Simulation summary

According to GGA-PBEsol, Hf2SrBaO6 (space group P4/mmm) (-0.75% equibiaxial strain in (001)) has a cell length a of 4.090 angstrom, a unit-cell edge length c of 8.269 angstrom, a ρ_calc of 8.139 g/cm³, a mean nearest-neighbour (NN) spacing of 2.217 angstrom, a shortest Ba–neighbor distance in the first coordination shell of 2.892 angstrom and a distance from barium to the furthest atom in its first coordination sphere of 2.943 angstrom.